Calculated properties

| Formula | Space group | Theory | Result |
|---|---|---|---|
| AgSrScTe3 | Cmcm | r2SCAN+rVV10 | density 5.99 g/cm³; cohesive energy 4.09 eV/atom |
| monoclinic Cr3F7 | P21/m | r2SCAN+U | density 3.70 g/cm³; energy above competing phases 27 meV/atom |